germanium nitride (P63/m), β-Si3N4 type, [0001] tension, other stress components relaxed / DFT-PBEsol / true tensile stress (at 15% tensile strain): 33.0 GPa / true tensile stress (at 17.5% tensile strain): 34.5 GPa / true tensile stress (at 20% tensile strain): 34.7 GPa / true tensile stress (at 22.5% tensile strain): 34.5 GPa / true tensile stress (at 25% tensile strain): 31.4 GPa
aqueous cleavage of the Si-O bond of Si(OH)-O at a bridgehead of the cage Si(OSiH2O)3SiH (a cluster model of SiO2) by water (helped by H3PO4), 3 extra explicit H2O, [etchant] = 1 M, associative pathway / ωB97M-V/SMD//B3LYP-D4 (remark: this method missed its lab check) / Gibbs energy of the reactant complex relative to the separated reactants (25 °C): 24.6 kJ/mol / Gibbs energy of the first transition state relative to the separated reactants (Si-O forms and H transfer, 25 °C): 87.6 kJ/mol / Gibbs energy of the intermediate relative to the separated reactants (adduct, 25 °C): 87.3 kJ/mol / Gibbs energy of the second transition state relative to the separated reactants (Si-O breaks and H transfer, 25 °C): 88.2 kJ/mol / Gibbs energy of the product complex relative to the separated reactants (25 °C): 27.0 kJ/mol
a-In–Ga–Zn–O with cation ratio In:Ga:Zn = 1:3:2, H atom (of a hydroxyl; nearest O at 0.993 and 1.56 Å; its O has Zn at 1.91 Å (which has 4 O), Zn at 2.01 Å (4 O), Zn at 2.09 Å (5 O)) at interstitial H (charge +1; as a hydroxyl; nearest metals Ga at 2.3 Å, Zn at 2.4 Å, Zn at 2.4 Å, Ga at 2.7 Å and Zn at 2.7 Å) / HSE06 on r2SCAN geometries (remark: such values missed their lab check, which had only other elements; a learned potential made the glass) / quadrupole coupling C_Q of ²H: 0.197 MHz / field-gradient asymmetry η: 0.08
SiO2/4H-SiC(11-20), Si atom (bonded to 3 C at 1.87 to 1.93 Å and 1 Si at 2.44 Å; 2.1 Å from the defect's centre; 0.7 Å into the 4H-SiC from the interface) at an O vacancy with added H (charge +1; 0.7 Å into the amorphous SiO2 from the interface) in a stack / HSE06 ΔSCF (remark: atoms' shifts narrowly missed their lab check; one small model of the interface; the passivant doesn't stay bonded at the defect; the frozen core made Si's shifts 12% too large in test molecules) / core-level Si 2p binding-energy shift (relative to the same atom without the defect): 0.14 eV
polar orthorhombic (Pca21) Hf0.5Zr0.5O2 with C on 3.12% of the anion sites and compensating vacancies on 3.12% of the O sites, stress-free, one quasi-random Hf16Zr16C2O60 cell / r2SCAN+rVV10 / effective coordination number of Hf: 6.6 / mean bond length of Hf: 2.131 Å / effective coordination number of Zr: 6.6 / mean bond length of Zr: 2.150 Å / effective coordination number of C: 3.9 / mean bond length of C: 2.167 Å
reaction Ir(MeCp)(cod)* → Ir(cyclo[C(CH2)CHCHCHCH])(cod)* + H* on Ir(111) precovered with 3.7 NH per nm², 1.61 nm² cell, cod: 1,5-cyclooctadiene / rev-vdW-DF2 (remark: this method missed its lab check on clean surfaces' barriers; the layer has a lower arrangement that the search missed; the search may have missed a lower arrangement of the layer; any barrier to entering the layer is left out) / energy of the transition state relative to the gas-phase reactant: 0.14 eV
one Pt adatom on the Rh(111) surface biaxially compressed by 1.5% / DFT-PBEsol / distance to the nearest Rh atom (at the easiest hop's saddle): 2.46 Å / height above the clean surface's outermost atom (at the easiest hop's saddle): 2.02 Å / Bader charge (at the easiest hop's saddle): -0.21 e / magnitude of its Hirshfeld spin moment (at the easiest hop's saddle): 0.00 μB
OsAl (Pm-3m), self-supporting film (orientation (111), thickness 0.78 nm), 9-atomic-layer slab, Al termination on both surfaces, 300 K, current ∥ [1-21] / RPBE on rescaled r2SCAN geometries (remark: not checked against measurements) / ballistic conductance per width: 7.69 G₀/nm / ballistic conductance per cross-sectional area: 0.757 ×10¹⁵ S/m² / ratio to the bulk's ballistic conductance per area: 0.564 / ratio to the bulk's conductivity (at the same constant relaxation time): 0.260
platinum (Fm-3m), substitutional Al (Pt site) at the 1/2⟨110⟩ dislocation of 60° character, b = 1/2⟨110⟩, line direction ⟨110⟩, slip plane (111), defect spacing of 8.3 Å along the line / DFT-PBEsol / distance from Al to its nearest atom (at the core): 2.65 Å / Löwdin charge of Al (at the core): -0.49 e / distance of its best site from the core's centre: 5.3 Å / excess Voronoi volume of its best site in the clean core: -1.1 %
4H-silicon carbide, Ti_Si–V_Si center, Si_h–Si_k site pair, M(q = -1) = 3 μ_B, M(q = -2) = 2 μ_B / HISS (remark: the same atoms are lower as another defect; the spin is unsure; this method missed its lab check) / transition level above valence band (-1/-2): 2.52 eV / transition level below conduction band (-1/-2): 1.16 eV
gallium nitride, Fe_Ga–V_Ga center, N↑ − N↓ equivalent to 5 μB at q = -1 and 6 μB at q = -2 / DD-r2SCAN (remark: may be a broken-symmetry spin state; the spin is unsure; the carrier's state changes on the way, so the curve is extrapolated; from an extrapolated curve; such barriers missed their lab check, and real ones can be far lower) / classical capture barrier from the configuration-coordinate curves (electron capture at charge -1): 0.62 eV
amorphous In2O3, O atom (bonded to 3 In at 2.07 to 2.16 Å), defect-free, quenched sample 7 / DFT-r2SCAN (remark: such values missed their lab check; a learned potential made the glass) / quadrupole coupling C_Q of ¹⁷O: 5.07 MHz / field-gradient asymmetry η: 0.23